Computed values

With DD-PBE0 on HSE06 geometries, we obtain for the H-H pair (H_{i}–H_{i}) in periclase (magnesium monoxide) (charge +1, spin 1/2, about D2h symmetry, nucleus: Mg with 6 O at 2.03 to 2.14 Å, 2.03 Å from the atom with the most spin, mean of 4 alike) (remark: this charge is never the stable one; the isotropic part lacks core polarization) a ²⁵Mg Fermi contact term a_iso of -2.06 MHz and an axial component b of the ²⁵Mg hyperfine tensor (A∥ = A_iso + 2b) of -0.36 MHz.